First-principles data

r²SCAN+rVV10 run on monoclinic HfS3(001) with a fcc Co(110) overlayer finished: shortest distance across the interface = 2.23 angstrom, interfacial dipole shift = -0.35 eV
r²SCAN+rVV10 run on orthorhombic Cs2S3(010) with a pyrite CoS2(100) overlayer finished: shortest distance across the interface = 3.50 angstrom, interfacial dipole shift = 2.25 eV
r²SCAN+rVV10 run on CuAu(101) coating on Fe2P-type Pd2Si(10−11) finished: interface separation energy = 2.28 J/m2, work of adhesion (capped at twice the metal surface energy) = 2.28 J/m2, contact angle (CA) = 52 degrees, interfacial spacing d = 1.82 angstrom
r²SCAN+rVV10 run on β-K2SO4(100) with an orthorhombic RbO(011) overlayer finished: work of separation per unit area = 0.27 J/m2, shortest distance across the interface = 2.45 angstrom, interfacial dipole shift = 0.11 eV
r²SCAN+rVV10 run on monoclinic Y2S3(10-1) with a cubic CoGa(110) overlayer (remark: this method failed a lab check: work of separation) finished: work of separation per unit area = 0.73 J/m2
r²SCAN+rVV10 run on Fm-3m HfN(100) on Fm-3m BaO(100) finished: shortest distance across the interface = 1.96 angstrom, interfacial dipole shift = 1.76 eV
r²SCAN with HSE06 band edges run on WIr on N-terminated diamond(001) (remark: this method failed its lab check) finished: n-type Schottky barrier = 3.40 eV, p-type Schottky barrier = 1.90 eV
r²SCAN run on AlTa on amorphous ZrO2 (remark: a learned potential made the glass; this method failed a lab check: effective work function on HfO₂) finished: Φm,eff = 3.679 eV
r²SCAN+rVV10 run on Fm-3m NbN(100) on I-42d CuAlSe2(110) finished: shortest distance across the interface = 1.87 angstrom, interfacial dipole shift = -1.67 eV
r²SCAN run on V3Si/AlAs(001) finished: interface energy per unit area = 0.92 J/m2
r²SCAN+rVV10 run on cubic VN(100) with a rock-salt MgO(100) overlayer (remark: carriers leaked into the film; an idealized interface; this method failed its lab check) finished: clamped-ion inverse interface capacitance = 1.2 m²/F, extra SiO₂-equivalent thickness with electronic screening only = 0.4 angstrom
r²SCAN run on amorphous La0.8Al0.2O1.29N0.14 on Si3Ge (remark: a learned potential made the glass; this method failed its lab check) finished: insulator density = 5.644 g/cm3, ε∞ of the gate dielectric = 4.203
r²SCAN with HSE06 band edges run on ZrNi2Si2/6H-SiC(000-1) (remark: this method failed its lab check) finished: n-type Schottky barrier = 1.78 eV, p-type Schottky barrier = 1.13 eV
r²SCAN+rVV10 run on tetragonal Ga2AsP(100) [zincblende (110)] with a zinc-blende BeTe(110) overlayer finished: work of separation per unit interface area = 1.60 J/m2, minimum film–substrate interatomic distance = 2.14 angstrom, potential step due to the interface dipole = -0.14 eV
r²SCAN run on SrSi/Si(100), with Pt segregated at the interface finished: interface energy per unit area = 0.07 J/m2
r²SCAN+rVV10 run on cubic LaB6(111) with an orthorhombic ScSi(001) overlayer finished: work of separation per unit area = 1.87 J/m2, shortest distance across the interface = 2.02 angstrom, CPD = -0.17 eV
r²SCAN run on largely disordered Ba3Pt on an a-HfO2 substrate, with 2 interfacial O atoms per nm² (remark: a learned potential made the glass) finished: vacuum work function of the electrode cleaved from the insulator = 2.546 eV, work of adhesion Wad for rigid separation = 2.767 J/m2
r²SCAN run on In/diamond(110) finished: interface energy per unit area = 4.08 J/m2
r²SCAN+rVV10 with HSE06 band edges run on monolayer In2Se3-tet stacked on monolayer MgAl2Se4 (remark: this method failed a lab check: barrier for holes) finished: valence band step from the top layer to the bottom layer = 0.134 eV
r²SCAN+rVV10 run on tetragonal InGaP2(100) [zincblende (110)] with a cubic ScPd3(110) overlayer (remark: this method failed a lab check: work of separation) finished: work of separation per unit area = 2.89 J/m2
r²SCAN run on V2AlC on 4H-SiC(000-1) finished: interface energy per unit area = 0.40 J/m2
HSE run on interfacial S occupying the N site at the Pt(001)/GaN(0001) contact, 1.42×10¹⁴ atoms/cm² (remark: the reference site may not be converged; a lone dopant may differ; an idealized interface; the same calculation in r2SCAN failed its lab check on Si and Ge) finished: bulk-to-interface segregation energy ΔE_seg (GaN bulk reference) = -2.10 eV
r²SCAN run on Si→S substitution at the TiSi(010)/Si(110) junction interface, 1.59×10¹⁴ atoms/cm² (remark: the contact is strongly strained; an idealized interface; this method failed its lab check) finished: relative energy (Si site in bulk-like TiSi vs. main interface site) = 0.95 eV
r²SCAN+rVV10 run on orthorhombic SrHfO3(001) with an orthorhombic Ag2SO4(011) overlayer finished: work of separation per unit area = 1.39 J/m2, shortest distance across the interface = 2.27 angstrom, interfacial dipole shift = -0.33 eV
r²SCAN run on Zr3Ga2/Si(110) finished: interface energy per unit area = 0.35 J/m2
r²SCAN run on Bi/AlP(110) finished: interface energy per unit area = 0.93 J/m2
r²SCAN run on Mg2La on AlN(10-10) finished: interface energy per unit area = 1.44 J/m2
r²SCAN+rVV10 run on F-43m YNiBi(110) on F-43m AlSb(110) finished: work of separation per unit area = 1.79 J/m2, shortest distance across the interface = 2.62 angstrom, interfacial dipole shift = -0.31 eV
r²SCAN+rVV10 run on antifluorite Mg2Si(110) with a tetragonal HgCdTe2(001) [zincblende (100)] overlayer finished: work of separation per unit area = 0.76 J/m2, shortest distance across the interface = 2.64 angstrom, interfacial dipole shift = 0.14 eV
r²SCAN run on Ca on an a-HfO2 substrate (remark: a learned potential made the glass) finished: vacuum work function of the electrode cleaved from the insulator = 2.873 eV
r²SCAN+rVV10 run on cubic CsAu(100) with a cubic MgSe(100) overlayer finished: work of separation per unit area = 0.42 J/m2, shortest distance across the interface = 2.70 angstrom, interfacial dipole shift = -0.17 eV
r²SCAN+rVV10 run on P4/nmm BiOCl(001) on Im-3m Ta(110) (remark: an idealized interface; this method failed its lab check) finished: inverse interfacial capacitance density including ionic relaxation = 2.2 m²/F, relaxed-ion EOT penalty = 0.8 angstrom